First-principles data

r2SCAN meta-GGA predicts that the point defect Li<sub>Ag</sub> (site 2 of 4) in triclinic Ag<sub>4</sub>Al<sub>7</sub> (P1) (on 1 of 12 sublattice sites) has a lattice constant a of 3.990 Å, a lattice constant b of 6.453 Å, a lattice constant c of 7.457 Å, a mean distance from the doped site to its 12 nearest neighbours of 2.835 Å and a change in volume per atom of -0.430 %.

r2SCAN meta-GGA gives the point defect Br<sub>Se</sub> (site 1 of 2) in rhombohedral Y<sub>8</sub>Ge<sub>3</sub>TeSe<sub>4</sub> (R-3m) (on 1 of 8 sublattice sites) a lattice constant a of 8.336 Å, a lattice constant c of 20.36 Å, a mean distance from the doped site to its 6 nearest neighbours of 2.955 Å and a change in volume per atom of 0.210 %.

HSE06 hybrid DFT predicts that the point defect Ga<sub>Al</sub> in cubic MgZrIrAl (F-43m) (12.5% Ga doping) has a lattice constant a of 6.402 Å, a mean distance from the doped site to its 8 nearest neighbours of 2.779 Å and a change in volume per atom of -0.067 %.

r2SCAN meta-GGA gives Cd substituting for Lu in Sr2LuBiO6 (C2/m) (1 in 4) a lattice constant a of 10.19 Å, a lattice constant b of 5.896 Å, a lattice constant c of 5.944 Å, a mean distance from the doped site to its 6 nearest neighbours of 2.230 Å and a change in volume per atom of 0.151 %.